Calculated properties

DFT (PBEsol) run on Ni5Ga6 (space group C2/m), neutral O interstitial, 33-atom cell, Ni-rich (remark: doubtful: it relaxed to a cell whose proportions differ from the given one's by over 8%) finished: formation energy = 0.2 eV
PBEsol+D3(BJ) run on CuAlSe2 (space group P42/m), (101) surface, 12.5 Å film finished: computed min. direct gap = 2.135 eV; vs experimental value: bulk CuAlSe2 (chalcopyrite, I-42d): band gap = 2.7 eV (298 K)
SevenNet-0 (machine-learned potential) run on niobium tungsten nickel germanide NbWNi2Ge2 (space group Pmn2_1, #31) finished: K0 = 197 GPa
DFT (PBEsol) run on scandium iron zinc boride Sc2FeZnB (space group C2/m, #12) finished: average DOS within approximately ±0.4 eV of the Fermi level = 0.749 states/eV per atom, spin polarisation of the electronic states near the Fermi level = -15.67 %, maximum local spin moment = 0.452 Bohr magnetons
DFT (r2SCAN) run on Pt-Au-Cu compound Pt2AuCu5 (space group I4/mmm, #139) finished: length of lattice vector a = 5.475 Å, lattice constant c = 7.098 Å
DFT-LDA run on hafnium tantalum carbide HfTa3C4 (space group Cmmm, #65) finished: average DOS within approximately ±0.4 eV of the Fermi level = 0.294 states/eV per atom
DFT (r2SCAN) run on Sc6Pt4AlGa (space group C2/m) finished: enthalpy of formation = -1.1 eV atom⁻¹
HISS run on Au-Ag compound Au3Ag4 (space group C2/m, #12), (100) surface plane, 12.3 Å film finished: computed energy gap = 0.0 eV
DFT (r2SCAN) run on thallium indium gallium carbide TlIn3Ga4C6 (space group Pm, #6) finished: D_calc = 6.904 g/cm3, average nearest-neighbour interatomic distance = 2.052 Å, length of lattice vector a = 6.542 Å, b = 3.506 Å, lattice constant c = 9.826 Å, lattice parameter β (conventional cell) = 106.2 °
optPBE-vdW run on barium strontium rhodium oxide BaSr2RhO5 (space group Immm, #71), (010) surface plane, 5.9 Å film finished: net magnetization = 0.1 Bohr magnetons per atom
TASK run on palladium silicide Pd2Si (space group P4/nmm, #129), neutral vacancy on the silicon sublattice, 24-atom cell finished: average DOS within approximately ±0.4 eV of the Fermi level = 0.268 states/eV per atom
DFT (PBEsol) run on tetragonal YSi2, aluminum replacing silicon, 1 in 20 finished: average DOS within approximately ±0.4 eV of the Fermi level = 0.427 states/eV per atom
DFT (r2SCAN) run on barium zirconium ruthenium oxide Ba3ZrRu2O9 (space group P6_3/mmc, #194), phosphorus replacing oxygen (next to 2 Ru), 1 in 18 finished: length of lattice vector a = 5.850 Å, lattice constant c = 14.53 Å, mean dopant-site bond length (CN = 2) = 2.228 Å, volume change per atom = 3.406 %
HSE12 run on indium gallium selenide InGaSe3 (space group P2_1/m, #11), sheet, 1 layer finished: computed min. direct gap = 2.215 eV
DFT (PBEsol) run on Y-Rh-Au compound Y5RhAu4 (space group P4/mmm, #123) finished: softest optical mode frequency at q = 0 (negative if unstable) = 30.07 cm-1
sX-LDA run on AgBSe2, (110) film, about 8 Å thick (on the ordered crystal's own axes) finished: computed energy gap = 2.3 eV
DFT (PBEsol) run on W-Rh compound WRh3 (space group Pm-3m, #221) finished: average DOS within approximately ±0.2 eV of the Fermi level = 0.738 states/eV per atom, ⟨vF⟩ = 3.881 10⁵ m/s, VRH shear modulus G = 177.1 GPa, polycrystalline Young's modulus (Hill) = 448.5 GPa, elastic stiffness constant C11 = 503.2 GPa, elastic stiffness constant C12 = 227.5 GPa
DFT (r2SCAN) run on lithium silver manganese chloride Li2AgMnCl6 (space group P1, #1), neutral vacancy on the lithium sublattice (site 2 of 2), 30-atom cell finished: average outward movement of the atoms coordinating the defect site = 0.082 Å, largest displacement magnitude among host-lattice atoms = 0.287 Å
rVV10 run on BiSbSe3 (space group Pmn2_1, #31) (remark: without LO-TO splitting) finished: highest phonon wavenumber at q = 0 (without LO–TO splitting) = 191 cm-1
hybrid DFT (HSE06) run on Ca-Mg-La compound Ca3Mg8La (space group R3m, #160), manganese replacing magnesium (site 1 of 4), 1 in 32 finished: average DOS within approximately ±0.4 eV of the Fermi level = 0.603 states/eV per atom, spin polarisation of the electronic states near the Fermi level = -1.60 %, total magnetic moment per cell = 4.458 Bohr magnetons, maximum local spin moment = 4.766 Bohr magnetons
hybrid DFT (HSE06) run on Fe-Ni compound Fe3Ni2 (space group Pmna, #53), (100) surface plane, 6.0 Å film (remark: doubtful: it includes the strain energy of another functional's geometry) finished: surface energy per unit area = 2.0 J/m²
DFT (PBEsol) run on La-Pt-Pd-Ga compound LaPtPdGa2 (space group P4/nmm, #129) finished: softest optical mode frequency at q = 0 (negative if unstable) = 54.36 cm-1
hybrid DFT (HSE06) run on La-Ni-Rh-Sn compound LaNiRhSn2 (space group P4/nmm, #129), (100) surface plane, 8.8 Å film finished: work function φ = 4.1 eV
r2SCAN+rVV10 run on ScCo4Sn2Ge4 (space group I-42m), (100) surface, 9.7 Å film finished: computed energy gap = 0.0 eV
DFT (r2SCAN) run on Sc5PSe4 (space group I4/m), (100) surface, 17.0 Å film finished: surface energy per unit area = 1.0 J/m²
HISS+SOC run on Ru-Ni-Ga compound RuNi2Ga3 (space group P4/mmm, #123), (101) surface plane, 8.4 Å film (remark: doubtful: it includes the strain energy of another functional's geometry) finished: surface energy per unit area = 2.2 J/m²
hybrid DFT (HSE06) run on hafnium zirconium gallium oxide Hf3Zr3Ga2O2 (space group Cm, #8) finished: cell volume per atom = 17 Å3/atom
hybrid DFT (HSE06) run on Lu8C3N (space group R-3m, #166) finished: average DOS within approximately ±0.4 eV of the Fermi level = 0.332 states/eV per atom
PBEsol+DMFT run on sodium nickel iron fluoride Na2NiFeF7 (space group Imma, #74), cobalt replacing nickel, 1 in 4 (remark: not the ground state) finished: largest paramagnetic-state d-shell local moment at long times = 4.832 Bohr magnetons, maximum short-time (τ = 0) d-shell moment = 4.848 Bohr magnetons
DFT-LDA run on yttrium copper selenide Y2CuSe (space group Cmcm, #63), (100) surface plane, 7.7 Å film finished: work function φ = 3.1 eV
TM run on cristobalite-type GeO2 (space group P4_12_12, #92), scandium replacing germanium, 1 in 8 finished: total magnetic moment per cell = 1 Bohr magnetons, maximum local spin moment = 0.382 Bohr magnetons
hybrid DFT (HSE06) run on Y8PTe4Se3 (space group R-3m, #166), neutral helium at an interstitial site, 32-atom cell finished: average DOS within approximately ±0.4 eV of the Fermi level = 0.314 states/eV per atom